First-principles data

## HfZr3Ga4Sb4 (space group I4mm)
PBEsol results
compression modulus: 97 GPa

## MnCo (space group P-6m2)
PET-OMAD-S (machine-learned potential) results
compression modulus: 292 GPa

## LaCo2PbSi (space group I4mm)
PBEsol results
compression modulus: 103 GPa

## ordered W0.5Mo1.5Nb (space group P4/mmm)
PBEsol results
compression modulus: 253 GPa

## Hf2Ta3VC6 (space group P-3m1)
SevenNet-l3i5 (machine-learned potential) results
compression modulus: 300 GPa

## Sr2MgAg (space group P4mm)
HSE06 results
compression modulus: 22 GPa

## Sr2OBrI (space group C2/m)
SevenNet-l3i5 (machine-learned potential) results
compression modulus: 17 GPa

## CuZnIn (space group F-43m)
PBEsol results
compression modulus: 83 GPa